Computed values

According to hybrid DFT (HSE06), fluorine at the oxygen position (F(O)) (site 1 of 2) in RbCO2 (space group Pbam) (1 of 16 replaced) has a calculated widest gap near the Fermi level of 2.621 eV, a calculated gap between filled and empty levels of 2.014 eV, a net spin moment of the cell of 1 μB and a largest spin moment on one atom of 0.156 μB. According to rev-vdW-DF2, a nanosheet of cobalt(III) chloride (space group R-3) (layer count 3) has a hole mass (harmonic mean over directions) of 2.798 m_e. At the hybrid DFT (HSE06) level, a nanosheet of ordered MoSe0.5Te1.5 (space group Cm) (1 ML) shows a calculated band gap of 1.58 eV. At the DFT (r2SCAN) level, a (0 0 1)-oriented surface of Co-Pt-Ni compound Co2PtNi8 (space group C2/m) (5.4 Å thick film) shows a net magnetic moment of 0.99 μB per atom. According to PBEsol+DMFT, CrSnO2 (space group R-3m) has a largest lasting moment of a d shell in the paramagnet of 2.939 μB and a largest instantaneous moment of a d shell of 3.077 μB. At the DFT (r2SCAN) level, arsenic at the phosphorus position (As(P)) (next to 1 B) in GaAlBP3 (space group P3m1) (1 of 27 replaced) shows a lattice constant a of 3.654 Å, a lattice constant c of 9.118 Å, a mean distance from the doped site to its nearest neighbour of 2.063 Å and a change in volume per atom of 0.450 %. According to PBEsol+D3, arsenic at the sulfur position (As(S)) (site 2 of 3) in Mg6S5Se (space group C2/m) (1 of 20 replaced) has a net spin moment of the cell of 1 μB and a largest spin moment on one atom of 0.449 μB. According to DFT (r2SCAN), Cu2GeS3 (space group Cmc21) has a lattice constant a of 11.09 Å, a lattice constant b of 6.437 Å and a lattice constant c of 6.150 Å.